Calculated properties

substitutional Co on Mo sites at the (112)[11̄0] symmetric tilt grain boundary of C11b-MoSi₂, most stable site, one solute atom per 0.82 nm²; r²SCAN; solute-to-nearest-Si distance for the Co solute 2.34 Å; solute-to-nearest-Mo distance for the Co solute 2.97 Å; q_Bader of the Co solute -0.32 e; magnetic moment of the Co solute (Hirshfeld) 0.00 μ_B; atomic volume of the Co solute (Voronoi) 13.0 Å³
Co-segregated Ru(0001)/3C-SiC(111) coincidence interface, Si-terminated, most stable site, one solute atom per 0.76 nm², matched at 4:3 surface cells, rotated by 30°, SiC strained by 1.4% and 1.4%; r²SCAN (remark: an idealized interface, with no sites tried inside the SiC); solute-to-nearest-Si distance for the Co solute 2.42 Å; solute-to-nearest-Ru distance for the Co solute 2.55 Å; q_Bader of the Co solute 0.10 e; magnetic moment of the Co solute (Hirshfeld) 1.64 μ_B; atomic volume of the Co solute (Voronoi) 14.0 Å³